Calculated properties

Mo<sub>2</sub>Y<sub>5</sub>O<sub>12</sub> in C2/m by DFT (r2SCAN) => density 5.50 g/cm^3, energy relative to competing phases -34 meV/atom, atomisation energy per atom 6.82 eV per atom
α-SrSiO<sub>3</sub> in C2/c by a learned potential, on slabs that it relaxed and DFT didn't => ⟨γ⟩_Wulff (MLIP-relaxed slabs, not DFT-relaxed) 0.95 J/m^2, percentage area of the dominant form in the equilibrium habit, from slabs optimised with a machine-learned interatomic potential and not DFT 25 %, equilibrium crystal shape (ECS) flatness (slabs relaxed by ML potential, not DFT) 1.1, elongation of the equilibrium crystal shape from slabs relaxed with a machine-learned potential rather than DFT 1.39, equilibrium morphology sphericity (slabs optimised by ML potential, not by DFT) 0.901
CoFe<sub>6</sub>Ge(112) surface in P4/mmm by RPBE => ΔE<sub>ads</sub> of undissociated H<sub>2</sub>O at the RPBE level -0.14 eV
Cu<sub>2</sub>GeTeS<sub>2</sub> in Imm2, Ta<sub>Cu</sub> defect by the study of a defect (r²SCAN, along one configuration coordinate) => FWHM of the defect emission band at 300 K 0.21 eV, total Huang-Rhys (HR) factor of the defect centre 6.6